Simulation summary

According to RPBE//rev-vdW-DF2, the reaction Ir(Me-amd)(CO)2(g) → Ir(s) + CH3NC(CH3)NCH2(g) + 2 CO(g) + 1/2 H2(g) (Me-amd: N,N'-dimethylacetamidinate) (remark: this method missed its lab check, putting depositions too far uphill) has a reaction energy without zero-point or thermal corrections of 2.53 eV, a free energy change of the reaction at 200 °C, 1 bar of each gas of 0.61 eV, a free energy change of the reaction at 300 °C, 1 bar of each gas of 0.27 eV and a free energy change of the reaction at 400 °C, 1 bar of each gas of -0.07 eV. At the HSE06 (relaxed in HSE06) level, vacant O site in amorphous In–Ga–Zn oxide (In:Ga:Zn = 1:4:1) (N = 174 atoms, sample 6, EF − E_CBM = 0, with respect to ½O₂) (remark: a learned potential made the glass; not checked against measurements; the highest saddle's energy is only estimated) shows an E_f + Em (lowest formation energy, long-range migration barrier), q = +2 of 4.98 eV. According to harmonic transition-state theory on optB88-vdW//rev-vdW-DF2, the reaction SiCl4* → SiCl3* + Cl* on Si-terminated PtSi(011) (axes b < a < c) precovered with 15.8 Si per nm² (1.58 nm² cell) (remark: the same calculation in rev-vdW-DF2 missed its lab check on clean surfaces' barriers; the search may have missed a lower arrangement of the layer; may be too fast, as any rise to the separated fragments isn't counted) has a log10 kf(200 °C) in s⁻¹ of 6.2, a log10 kf(300 °C) in s⁻¹ of 7.2, a log10 kf(400 °C) in s⁻¹ of 8.0 and a reactive sticking coefficient at 300 °C (log10) of -4.0. At the r2SCAN+rVV10 level, wurtzite-structure GaN containing 25 at.% magnesium and 25 at.% silicon relative to total cations (stress-free, single Ga₂₄Mg₁₂Si₁₂N₄₈ special quasirandom structure, collective polarization reversal through the hexagonal-BN-like intermediate) (remark: not checked against measurements) shows a ferroelectric switching energy barrier of 405.6 meV per formula unit, an end-point energy difference of the switching path (final minus initial) at fixed dopant arrangement of 19.0 meV per formula unit and a Psp (half the switching charge along c) of 133.7 μC/cm².